Computed values

According to DFT (r2SCAN), orthorhombic iron disilicide has a κ_L along the highest-κ direction at 300 K (r2SCAN, BTE) of 27.23 W/m·K.
At the DFT (r2SCAN) level, Lu2GeO5 (C2/c) shows a bulk modulus K of 88 GPa.
At the a fit to the RPA's screening (on r2SCAN's bands) level, the lead titanium oxide PbTi2O6 (C2/m) shows a range-separation parameter of the model dielectric function of 1.37 Å⁻¹.
According to r2SCAN with the coupling to phonons, LaNi2Al3 intermetallic (P6/mmm) (spin-orbit: if heavy) has a γ (r2SCAN, with SOC correction if any) of 13.17 mJ/(mol K²).
At the DFT (r2SCAN) level, the lithium palladium platinum boride LiPd2PtB (P-62m) shows a total magnetic moment per atom of 0.00 μB per atom.
According to LDA against the same mixture relaxed again, half-Heusler VRuSb (F-43m) (compare: mixture) has an energy above the competing phase assemblage in the local-density approximation of 87 meV/atom.
At the hybrid DFT (HSE06) level, the silver bismuth telluride Ag3BiTe3 (R-3) shows a calculated E_g (direct) of 1.40 eV.
According to DFT (r2SCAN), BaPd2As2 (P4/mmm) has a V/N of 22.3 Å3/atom.
At the DFT (r2SCAN) level, yttrium indium oxide (YInO3) (P6_3cm) (temperature: 300, carriers: electrons, doping: 19) shows a thermoelectric power factor (PF) anisotropy ratio, best/worst axis, with electron doping optimised for the best axis (AMSET, T = 300 K) of 1.1, a zT_max (n-type, 300 K, assumed κ_lat) of 0.10, a deformation potential Ξ of the conduction band of 2.8 eV, an electronic relative permittivity ε_el provided to AMSET of 4.1, a static relative permittivity supplied to AMSET of 12.7 and an effective polar optical phonon energy ħω_po of 64 meV.
At the Boltzmann equation in the hybrid HSE06 level, Na2Lu2B2TeO10 (P2_1/c) shows a proportion of lattice thermal conductivity due to interband phonon tunnelling at 300 K (Boltzmann transport, HSE06) of 11.05 %, an anisotropy factor κ_lat(max)/κ_lat(min) at T = 300 K from the BTE with the HSE06 hybrid functional of 1.63, a LTC in the most thermally resistive direction at 300 K from the phonon Boltzmann equation at the HSE06 level of 2.59 W/m·K, a mean ratio of phonon linewidth to phonon frequency at 300 K from the Boltzmann equation with HSE06 force constants of 2.52 % and an orientation-averaged phonon thermal conductivity at 300 K calculated with the HSE06 hybrid functional of 3.19 W/m·K.
At the Boltzmann equation in the hybrid HSE06, with Cd's mass set to 40.1 level, Cd(VO)2(PO4)2 (Fdd2) (temperature: 300, grain: 50, mass of: Cd, mass: 40.1) (remark: without scattering by spins) shows a lattice thermal conductivity along the b axis at 300 K from the Boltzmann transport equation in HSE06 with the atomic mass of one element changed of 1.41 W/m·K, a κ_ph parallel to c at 300 K from the Peierls–Boltzmann equation at the HSE06 level, with one element assigned a different mass of 2.40 W/m·K and a κ_l,avg (grain size 50 nm, T = 300 K, BTE/HSE06, mass of one species changed) of 1.57 W/m·K.
According to Boltzmann equation in PET-MAD, on a structure that the potential relaxed and DFT didn't, Ge2SiSb3 (C2/m) (temperature: 300) has a fractional contribution of the wave-like channel to κ_ph at T = 300 K from the BTE using a machine-learning potential (MLP) of 0.00 %, a relative contribution of four-phonon processes to the scattering of heat-carrying modes at 300 K, from the Boltzmann transport equation with a machine-learned potential of 8.0 %, a phonon mean free path at 50% cumulative lattice thermal conductivity at 300 K (BTE, machine-learning potential) of 115.3 nm, a lattice thermal conductivity along the a axis at 300 K from the Boltzmann transport equation with a machine learning interatomic potential of 2.67 W/m·K, a κ_ph,b (300 K, MLIP + BTE) of 21.59 W/m·K and a lattice thermal conductivity κ_L in the c direction at 300 K from the phonon BTE with a machine learning interatomic potential of 4.36 W/m·K.
At the r2SCAN+U level, ZnNiGe2O6 (C2/c) shows a total magnetic moment per atom of 0.00 μB per atom.
According to hybrid DFT (HSE06), the magnesium tantalum nitride Mg2TaN3 (Cmc2_1) has a BTE-calculated a-axis lattice thermal conductivity κ_L at T = 300 K at the HSE06 level of 30.25 W/m·K, a lattice thermal conductivity along the b axis at 300 K from the Boltzmann transport equation with HSE06 of 31.19 W/m·K, a κ_L,c (300 K, BTE, HSE06) of 36.09 W/m·K, a phonon MFP at 50% of cumulative κ_L at 300 K from the HSE06 Boltzmann transport equation of 182.0 nm, an average isotopically pure lattice thermal conductivity at 300 K (BTE, HSE06) of 33.18 W/m·K and a Γ_4ph/Γ_total of heat-carrying modes (300 K, BTE, HSE06) of 2.1 %.
According to r2SCAN, intrinsic part, bands filled at 300 K, B2 ZrZn has a r2SCAN spin Hall conductivity with spin polarization parallel to the spin current of 0 ħ/e S/cm and a σ_SH (r2SCAN) of -391 ħ/e S/cm.
At the DFT (r2SCAN) level, the (10-10) face of wurtzite beryllium oxide shows an IP of 7.35 eV.
At the DFT (r2SCAN) level, the scandium gold oxide Sc3AuO (I4/mcm) shows a total magnetic moment per atom of 0.00 μB per atom.
According to hybrid DFT (HSE06), La2W2O9 (P-1) has a calculated E_gap of 4.51 eV.
According to HSE06, with r2SCAN's spin-orbit correction, arsenopyrite iron arsenic sulfide (wavelength: 850, thickness: 2000, diameter: 20, bias: 3, gap: HSE06, bands: semilocal) has a calculated energy gap of the photodiode's absorbing layer of 1.30 eV.
According to hybrid DFT (HSE06), yavapaiite-type BaHf(PO4)2 (remark: without LO-TO splitting) has an ω_max(Γ) of 1216 1/cm.
According to DFT (r2SCAN), Rb2Sc2In2O7 (P-31m) has a density of 5.09 g/cm^3, an E_hull (compound itself excluded from the hull) of 30 meV/atom and an atomization energy per atom of 5.16 eV per atom.
At the TASK level, Mg2HgS3 (Cmc21) shows a calculated E_g,dir^TASK − E_g,fund^TASK of 0.00 eV.
At the r2SCAN+rVV10 level, the (100) face of cobalt triantimonide skutterudite (non-spin-polarized) shows a work function φ of 4.72 eV.
According to G0W0@r2SCAN, In4GeBi2Te (I-42m) (remark: a lower bound) has an excited-electron lifetime at 2 eV from one-shot GW of 32.9 fs and an electron IMFP at 2 eV (G0W0) of 15.1 nm.